With optB86b-vdW, we obtain for the (010) face of Al5P2As2Sb in Cm (t_film = 8.0 Å) an EA of 4.35 eV.
Calculations on Cs2Ge3Te5 in C2/m with r²SCAN+rVV10 yield a volume of 37.5 Å³/atom.
With HSE06+D3, we obtain for a sheet of InBiS in C2/m (2 layers) a calculated bandgap of 1.57 eV.
With hybrid DFT (HSE06), we obtain for Sn substituting for Hf (site 2 of 2) in Hf5NbN6 in R32 (20% Sn) a density of states N(E) averaged over approximately E_F ± 0.4 eV of 0.185 states/eV per atom.
With hybrid DFT (HSE06), we obtain for the (11-20) surface of La2PtPd in R-3m (6.3 Å film) (remark: doubtful: it includes the strain energy of another functional's geometry) a surface energy γ of 0.99 J m-2.
Calculations on CaPtGe in P31m with DFT (r2SCAN) yield a density of states N(E) averaged over approximately E_F ± 0.4 eV of 0.404 states/eV per atom.
Calculations on the (100) face of ordered Sn0.25Ge0.75 in P2/m (slab thickness 20.5 Å, H-passivated) with DFT (r2SCAN) yield a density of states N(E) averaged over approximately E_F ± 0.2 eV of 0.017 states/eV per atom.
With PBEsol0, we obtain for P at the O position (P(O)) (3-fold site) in Y2ScAlO6 in C2/m (1-in-36 replacement) (remark: doubtful) a calculated maximum gap around the Fermi energy of 2.399 eV.
Calculations on the (110) face of Y2SbTe in P4/mmm (t_film = 15.3 Å) with hybrid DFT (HSE06) (remark: doubtful: it includes the strain energy of another functional's geometry) yield a surface energy γ of 0.49 J m-2.
With DFT (r2SCAN), we obtain for Mg2Pd3Sn in P-3m1 a formation energy from the elements of -0.70 eV per atom.
Calculations on the (110) face of LaYAgAl in P4mm (t_film = 5.0 Å) with DFT (PBEsol) yield a surface energy γ of 1.04 J m-2.
Calculations on a neutral Ta antisite on the Nb site (Ta(Nb)) in Ta6Nb2CN3 in P2/m (24-atom cell, chemical potentials of the pure elements) with DFT (r2SCAN) yield a defect formation enthalpy ΔH_f of -0.04 eV.